Formula & Space group & Case & Functional & Remark & Defect formation energy at mid-gap [eV] & Most stable charge state with the Fermi level at midgap [e] \\
\hline
h-BN & - & Pb replacing B, each chemical potential set to the energy per atom of the pure element & r2SCAN+rVV10 with HSE06 band edges & not converged with the cell's size; not checked against measurements & 8.28 & -1 \\
InSb & - & C replacing Sb, each chemical potential set to the energy per atom of the pure element & rev-vdW-DF2 with HSE06 band edges & an unsure finite-size correction; not checked against measurements & 2.86 & -1 \\
YAG (Al$_5$Y$_3$O$_{12}$) & Ia$\bar{3}$d, no. 230 & P replacing Al, Wyckoff 24d, CN = 4 (O), d$_{avg}$ = 1.77 Å, μ$_i$ = μ$_i$(elemental phase) & rev-vdW-DF2 with HSE06 band edges & not checked against measurements & 2.19 & 2 \\
2H-MoS$_2$ & - & interstitial N atom, each chemical potential set to the energy per atom of the pure element & rev-vdW-DF2 with HSE06 band edges & a lower state may be missing; not checked against measurements & 2.29 & -1 \\